We ran PBEsol on r2SCAN+rVV10 geometries on a substrate-free ZrO2 film 8 cation layers thick, cut parallel to the (011) plane of the non-polar Pbcn crystal (Miller indices referred to a 5.0 × 5.6 × 5.2 Å cell, 3 H2O adsorbed per 38 Å² surface cell on each side) (remark: not checked against measurements) and found that its energy of the uncleaved crystal above the bulk monoclinic phase (space group P21/c) is 159.5 meV per cation. When a substrate-free HfO2 film 3 cation layers thick, cut parallel to the (101) plane of the non-polar Pbcn crystal (clean slab, indexed to a 4.9 × 5.7 × 5.2 Å bulk cell) is calculated with PBEsol on r2SCAN+rVV10 geometries (remark: not checked against measurements), the energy of the uncleaved crystal above the bulk monoclinic phase (space group P21/c) is 133.1 meV per cation. We ran LDA on r2SCAN+rVV10 geometries on a substrate-free Hf0.5Zr0.5O2 film with a thickness of 6 cation layers, cut parallel to the (001) plane of the polar Pca21 crystal (alternating hafnium and zirconium planes, polar c axis, oxygen replaced with fluorine in a 1:2 ratio, 2 O replaced for every 26 Å² of each face, faces designated by the polarization as cut) (remark: not checked against measurements) and found that its energy of the uncleaved crystal above the bulk monoclinic phase (space group P21/c) is 43.9 meV per cation.